Simulation summary

Q: What does optB88-vdW give for AuIn3 in I4/mmm, No. 139?
A: The volume is 24 Å³/atom.

Q: What does r2SCAN give for hcp Co in P63/mmc (+3.6% biaxial strain in the (0001) plane, other dimensions held) (remark: doubtful: the result may have an error that comes from the set-up or the analysis; without LO-TO splitting)?
A: The maximum zone-center phonon frequency (no LO-TO splitting) is 102 cm-1.

Q: What does AM05 give for LiLaCdAs2 in Pmmm (at 5 GPa) (remark: doubtful)?
A: The electronic density of states near the Fermi level (within about 0.2 eV) is 0.315 states/eV per atom.

Task: estimate the PBEsol result for NaLiBi2O6 in R3, No. 146.
Answer: volume 13 Å³/atom